{"compound": "GaAs", "system": "arsenic-gallium pair (As_Ga–Ga_As), charge +1, spin 1/2, about Cs symmetry, nucleus: As with 3 As at 2.47 Å and 1 Ga at 2.52 Å, part of the defect, 2.52 Å from the atom with the most spin", "method": "r2SCAN on HSE06 geometries", "remark": "probably depends on the cell's size; sensitive to the k-mesh; the isotropic part lacks core polarization; in a test radical the isotropic part was over 25% off the all-electron value", "Fermi contact hyperfine constant of ⁷⁵As [MHz]": -21.2, "⁷⁵As anisotropic HFCC (A∥ − A_iso)/2 [MHz]": 0.47}
{"compound": "4H-SiC", "system": "arsenic-magnesium pair (As_Si–Mg_Si), 4H polytype, charge 0, spin 1/2, on the quasi-cubic site of Si and the quasi-cubic site of Si, about C1 symmetry, nucleus: As with 4 C at 1.86 to 1.93 Å, part of the defect, 5.01 Å from the atom with the most spin", "method": "HSE06 hybrid DFT", "remark": "the isotropic part lacks core polarization; in a test radical the isotropic part was over 25% off the all-electron value", "Fermi contact hyperfine constant of ⁷⁵As [MHz]": 0.79, "⁷⁵As anisotropic HFCC (A∥ − A_iso)/2 [MHz]": 1.27}